* NaAlPH (No. 186), under 2.5 GPa pressure: HSE06 hybrid DFT calculated E_gap 3.1 eV